| Formula | Symmetry | System | Theory | Remark | Result |
|---|---|---|---|---|---|
| selenium-doped AlP (F-43m) with a dopant concentration of 3.8×10²⁰ atoms/cm³ (1.56% of the phosphorus replaced) | - | neutral dopants in a periodic supercell, undoped r2SCAN lattice parameters, without SOC | TASK on r²SCAN geometries | not checked against measurements | penetration of the Fermi level into the rigid conduction band of the undoped host filled with as many electrons 0.245 eV; DOS at the Fermi level in the rigid-band approximation (undoped host, same electron density) 2.5e+21 per eV per cm³ |
| interstitially incorporated C close to where the SiO₂ film meets the 4H-SiC(1-100) substrate | - | in a-SiO₂, 1.2 Å from interface 2, nearest neighbours 1 C + 3 Si (q = +2) and 4 Si (q = -2) | r²SCAN | one site in one model; includes a wider rearrangement of the stack; the defect moves or rebonds away from this site; not converged with the cell's size; the same calculation in HSE06 missed its lab check | thermodynamic charge-state transition energy (+1/0) measured from the valence band top of 4H-SiC 0.87 eV; thermodynamic charge-state transition energy (0/-1) measured from the valence band top of 4H-SiC 1.31 eV |
| 3C-SiC | - | O replacing C neighboring O replacing C, 3C polytype, charge +2, Cs symmetry, atom: the defect's O with the shorter distance to its nearest Si, with 3 Si as neighbours | HSE06 at r²SCAN's lattice | - | Einstein frequency along the stiffest axis (all other atoms fixed) 560 1/cm |
| clean GaAs(111)A-2×2 | - | neutral O atom on As's site, 1.66 nm² cell | rev-vdW-DF2//r²SCAN+rVV10 | r2SCAN+rVV10 missed its lab check; includes a rearrangement of the surface | layer-6-to-layer-2 threefold-site segregation energy, negative if favourable -0.91 eV; E(layer 4) − E(layer 6) 0.01 eV |
| indium gallium oxide (amorphous, 1 In per 2 Ga) | - | O atom (bonded to 1 In and 2 Ga; 3.60 Å from the defect) at an O vacancy holding one H (charge -1; as H on metal; the missing O was bonded to 1 In and 2 Ga; nearest metals Ga at 1.5 Å, In at 1.6 Å, Ga at 2.3 Å, Ga at 3.3 Å and In at 3.4 Å) | r²SCAN | such values missed their lab check; a learned potential made the glass; metals trap two of the electrons, and in HSE06 such forms are almost never as stable as charge +1 | ¹⁷O quadrupolar coupling constant C_Q 5.40 MHz; electric-field-gradient (EFG) asymmetry η 0.45 |
| β-Ga₂O₃ | #12 | Co replacing Ga, 4i Wyckoff site, 6 O neighbours, mean distance 2.00 Å, chemical potentials set to the elemental phases | HSE06 | a hybrid suits this metal reservoir poorly; not checked against measurements | formation energy at the VBM for charge state +1 0.86 eV; formation energy at the VBM for charge state -1 4.32 eV |
| Si(100)-(2×1), with one NH2 and one H on each dimer, and every NH2 on the same side of the row | - | C atom (bonded to H, O and 2 C) of intact adsorbed AlMe2(OiPr), coverage 0.85 per nm² | HSE06 ΔSCF on r²SCAN+rVV10 geometries | its lab check passed, but had no case like this | EB(C 1s) (adsorbate-free surface E_vac = 0, calibrated to one experimental line) 290.11 eV |
| indium zinc oxide (amorphous, 2 In per 1 Zn) | - | In atom (with a share of the trapped electrons; neighbours O at 2.13, 2.18, 2.20 and 2.23 Å; nearest metal In at 2.85 Å; 1.86 Å from the defect) at an O vacancy holding one H (charge -1; as H on metal; the missing O was bonded to 3 In; nearest metals In at 1.9 Å, In at 2.0 Å, In at 2.7 Å, Zn at 3.0 Å and Zn at 3.1 Å) | LAK on r²SCAN geometries | such values missed their lab check, which had only other elements; a learned potential made the glass; it may ionize in a larger cell; metals trap two of the electrons, and in HSE06 such forms are almost never as stable as charge +1 | ¹¹⁵In quadrupole coupling C_Q (eQV_zz/h) -178 MHz; electric-field-gradient (EFG) asymmetry η 0.12 |
| bare α-Al2O3(0001) | - | Si atom (bonded to 3 O of the surface) of reacted SiCl2 (split into Si (on O) and 2 × Cl (on Al)), coverage 0.73 per nm² | PBEsol ΔSCF on r²SCAN+rVV10 geometries | its lab check passed, but had no case like this; other products may be lower | EB(Si 2p3/2) (adsorbate-free surface E_vac = 0, calibrated to one experimental line) 106.36 eV |
| amorphous HfO₂ surface model (OH coverage = 6.7 nm⁻²) | - | band of the O-H stretch of weakly hydrogen-bonded OH bonded to two Hf (the higher in wavenumber of 2 such; 2 modes per cell) at the reacting site after the step O-H* + HfCl4 → O-HfCl3* + HCl, 1.2 nm² per periodic cell | rev-vdW-DF2 | one small patch, and a learned potential made the glass; the product may have lower forms | mean bond length ⟨r⟩ of the stretching bonds 0.975 Å |
| F-Ge(100) surface (2×1, 1 F on each dimer atom) | - | etch step (*Ge)2(*GeF)GeF + HCl(g) → (*Ge)2GeClF + *GeHF (HCl breaking the Ge-Ge dimer bond), A_cell = 1.28 nm² | r²SCAN+rVV10 | not checked against measurements | initial-state adsorption energy Ead (negative for binding) -0.36 eV; product energy relative to the separated reactants -1.10 eV |
| AlH3(N(CH3)3) adsorbed on Al/Ni-terminated NiAl(110) precovered with 3.0 Me-amd per nm² | - | 1.64 nm² cell, Me-amd: N,N'-dimethylacetamidinate | r²SCAN+rVV10//rev-vdW-DF2 | the same calculation in rev-vdW-DF2 missed its lab check on clean surfaces; the clean surface's cell may differ in width; it binds differently on the clean surface | ΔΔE_ads vs. clean surface (positive = weaker binding) 1.91 eV |
| clean (001) face of TiSi₂ in the C54 structure | - | Cl atom (in Cl3Mo; bonded to Mo, and to Ti of the surface; one of 2 alike) of reacted MoCl5 (split into Cl3Mo (on Si and Ti) and 2 × Cl (on Ti)), areal coverage of 0.64 per square nanometer | PBEsol ΔSCF on r²SCAN+rVV10 geometries | its lab check passed, but had no case like this; the thin slab distorts; the surface is metastable, as it has a lower form; may be in another magnetic state; other products may be lower | Cl 2p3/2 core-level binding energy relative to EF (calibrated against one experimental peak) 198.85 eV |
| CdSe | #186 | hexagonal wurtzite, shear plane (10-10), shear direction [-12-10], cell otherwise free to deform | r²SCAN | - | lowest phonon frequency on a small supercell's q-grid at shear strain γ = 24.5% (zone-center acoustic modes omitted, negative for an unstable mode) 0.76 THz |
| reaction Ir(acac)(CO)2* + O* → Ir(acac)(CO)* + CO2* on Ir(100) | - | acac: acetylacetonate | rev-vdW-DF2 | this method puts whole depositions too far uphill | ΔE of reaction with adsorbates at infinite separation 0.13 eV |
| aluminum-doped ZnSe (F-43m) with a dopant concentration of 6.9×10²⁰ atoms/cm³ (3.12% of the zinc replaced) | - | neutral dopants in a periodic supercell, undoped r2SCAN lattice parameters, without SOC | LAK on r²SCAN geometries | the same calculation in HSE06 missed its lab check | computed dopant-induced band-gap change ΔEg between host-derived band edges 0.004 eV |
| interfacial diffusion of Au at the Rh(111)/α-Al₂O₃(0001) coincidence interface with Al termination | - | 3:1 surface unit cells, twist angle 30°, in-plane strain in Al₂O₃ of -2.2% and -2.2% | RPBE | the same calculation in r2SCAN missed its lab check; an idealized interface; the cell's two interfaces act on each other across the thin layer | diffusion activation energy along [-101], including any defect formation 2.29 eV; diffusion activation energy along [1-21], including any defect formation 2.29 eV; activation energy difference relative to bulk diffusion, along the easiest direction -0.90 eV; segregation-corrected activation energy difference, Qgb + E_seg − Q_bulk (easiest direction) -1.19 eV |
| an O vacancy with added 2 H near the interface of SiO2 on the polar faces of GaN | - | 1.4 Å into the amorphous SiO2 from interface 2, the N face, (000-1), of GaN against SiO2 | TASK | one site in one model; a metastable level in HSE06; the passivant doesn't stay bonded at the defect; the defect moves or rebonds away from this site; includes a wider rearrangement of the stack; the same calculation in HSE06 missed its lab check | defect transition level (+3/+2) above EV of GaN 0.66 eV |
| intermediate of the gas-phase ligand exchange Ta((CH3)3CN)(N(CH3)2)3 + AlH(CH3)2 → TaH((CH3)3CN)(N(CH3)2)2 + Al(N(CH3)2)(CH3)2 | - | on the singlet surface, new bonds made with the old ones still present | ωB97X-D3(BJ) | - | Ta–N separation for the bond that undergoes scission in the reaction 2.18 Å; Mayer bond order for the tantalum–nitrogen bond that undergoes cleavage in the reaction 0.61; Al–H separation for the bond that undergoes scission in the reaction 1.67 Å; Mayer bond order for the aluminum–hydrogen bond that undergoes cleavage in the reaction 0.58; distance between the Ta and H atoms that become bonded in the reaction 2.15 Å; MBO of the Ta–H bond that forms in the reaction 0.29 |
| wurtzite GaN | P63mc | Li on Ga's site next to Si on Ga's site, charge +1, spin 1, about C1 symmetry, nucleus: Si with 4 N at 1.73 to 1.80 Å, part of the defect, 3.87 Å from the atom with the most spin | r²SCAN on HSE06 geometries | the isotropic part lacks core polarization | ²⁹Si Fermi contact term 1.37 MHz; axial component b of the ²⁹Si hyperfine tensor (A∥ = a + 2b) -0.16 MHz |
| O monomer on Al(110) | - | - | transition-state theory on RPBE with r²SCAN+rVV10's prefactor | the same calculation in r2SCAN+rVV10 missed its lab check on barriers | adatom hop rate per path along the easy diffusion direction at 25 °C 0.80 s⁻¹; adatom hop rate per path along the easy diffusion direction at 100 °C 340 s⁻¹; adatom hop rate per path along the easy diffusion direction at 250 °C 340000 s⁻¹; adatom hop rate per path along the easy diffusion direction at 400 °C 1.5e+07 s⁻¹ |
| amorphous indium gallium zinc oxide with an atomic ratio of In:Ga:Zn = 2:3:1 | - | O atom (bonded to 2 In, 1 Ga and 1 Zn; to 2 In and 1 Ga without the defect; 3.91 Å from the defect) at interstitial H (charge -1; as a hydroxyl; nearest metals Zn at 2.4 Å, Ga at 2.6 Å, In at 2.7 Å, In at 2.8 Å and Ga at 3.0 Å) | r²SCAN | such values missed their lab check; a learned potential made the glass; it may ionize in a larger cell; metals trap two of the electrons, and in HSE06 such forms are almost never as stable as charge +1 | ¹⁷O quadrupolar coupling constant C_Q -3.22 MHz; electric-field-gradient (EFG) asymmetry η 0.24 |
| GaSb | #216 | shear plane (111), shear direction [1-10], remaining stresses zero | r²SCAN | - | normal strain εn across the shear plane at γ = 1.4% 0.0 %; normal strain εn across the shear plane at γ = 3.5% 0.0 %; normal strain εn across the shear plane at γ = 7% 0.1 %; normal strain εn across the shear plane at γ = 10.5% 0.3 %; normal strain εn across the shear plane at γ = 14% 0.4 %; normal strain εn across the shear plane at γ = 17.5% 0.5 % |
| anatase TiO2 with 2 La for Ti and 1 O vacancy in 12 formula units | - | lowest arrangement found, stress-free, space group P1, the ideal anatase cell's axes a ≤ b | r²SCAN+rVV10 | this method missed its lab check; the anatase cell is probably only metastable; the anatase cell is partly reconstructed | frequency of the soft mode polarized along a 215 1/cm; proportion of the ionic dielectric response along c arising from the soft phonon 0.09 |
| HfO₂/SiO₂ gate stack on Si₀.₅Ge₀.₅(001) biaxially strained to Si | - | added F atom (bonded to 1 Si at 1.61 Å; 1.0 Å into the amorphous SiO2 from the Si0.5Ge0.5/SiO2 interface at the channel's upper face) at a Si dangling bond (backed by two Si and one Ge) with added F (charge 0; 0.2 Å into the amorphous SiO2 from the Si0.5Ge0.5/SiO2 interface at the channel's upper face) in a stack | r²SCAN ΔSCF on HSE06 geometries | atoms' shifts narrowly missed their lab check; one small model of the interface; the alloy is an ordered stand-in | F 1s BE referenced to the Si₀.₅Ge₀.₅ VBM (calibrated to a single experimental peak) 685.75 eV |
| RhCl₃ + H₂O₂ → Rh(OOH)Cl₂ + HCl (gas-phase protonolysis) | - | - | r²SCAN-D4//ωB97X-D3(BJ) | the same calculation in ωB97M-V missed its lab check on transition metals' reaction enthalpies; a ground state's spin is unsure | 298 K reaction enthalpy -18.7 kJ mol⁻¹ |
| pristine ruthenium (0001) surface | - | one impact of a neutral 50 eV Ar atom, impact along the surface normal, target point offset 0.1 Å from the center of the largest top-layer opening, initial lateral distances 1.46 and 1.58 Å to top Ru atoms, substrate temperature 0 K, depths referenced to the highest host atom, positive inward | r²SCAN molecular dynamics | one trajectory, not a mean | instantaneous projectile kinetic energy (t = 0.8 fs) 50.04 eV; instantaneous projectile kinetic energy (t = 5 fs) 49.92 eV; instantaneous projectile kinetic energy (t = 9.2 fs) 49.55 eV; instantaneous projectile kinetic energy (t = 13.4 fs) 48.11 eV; instantaneous projectile kinetic energy (t = 17.8 fs) 43.10 eV; instantaneous projectile kinetic energy (t = 22.6 fs) 29.07 eV |
| Gd in place of Hf paired with a vacancy of O at the 180° domain wall on (100) in polar orthorhombic (Pca21) HfO2 | - | with the tetragonal pattern reversed and the polar layers in register, charge +1, defect at (0, 0, 0) and (0.25, -0.25, 0.25) of the non-polar parent's cell, 3-fold O site, one defect per 51 Å² of wall | r²SCAN+rVV10 | not checked against measurements; uncorrected for its images' field, which can attract the wall | absolute domain-to-domain energy difference of the defect 0.014 eV |
| gallium zinc oxide (amorphous, 1 Ga per 1 Zn) | - | O atom (neighbours Zn at 1.96 Å (which has 4 O), Zn at 1.98 Å (4 O), Zn at 2.02 Å (4 O), Zn at 2.09 Å (5 O)), melt-quench model no. 2, without defects, 1 eV smearing, energy calibration from the experimental ZnO peak position | r²SCAN with a full core hole | not checked against measurements; a learned potential made the glass | peak absorption cross section at the oxygen K edge (1st peak out of 2) 0.98 Mb; O K-edge absorption cross section at the 2nd of 2 peaks 1.18 Mb |
| one Au adatom at the A step of Zr(0001), the step with a square microfacet | - | - | transition-state theory on RPBE with PBEsol's prefactor | the same calculation in r2SCAN+rVV10 missed its lab check on barriers; the program warned about an electronic state; the slab's magnetism may be an artefact | rate constant k(25 °C) per path for terrace hops 2e+09 s⁻¹; rate constant k(100 °C) per path for terrace hops 7.4e+09 s⁻¹; rate constant k(250 °C) per path for terrace hops 3.3e+10 s⁻¹ |
| low quartz (SiO₂) | - | S replacing O neighboring P replacing Si, charge 0, spin 1/2, about C1 symmetry, nucleus: Si with 3 O at 1.61 to 1.62 Å and 1 S at 2.06 Å, 3.32 Å from the atom with the most spin | PBEsol on HSE06 geometries | this charge is never the stable one; the isotropic part lacks core polarization | ²⁹Si Fermi contact term -11.2 MHz; axial component b of the ²⁹Si hyperfine tensor (A∥ = a + 2b) -1.71 MHz |
| Cu | Fm-3m | randomly placed F atoms on Cu sites, 5.8 per 100 lattice sites | PBEsol | many defects may have changed form on relaxing | g(EF), electronic density of states per atom at the Fermi level 0.29 states/(eV atom) |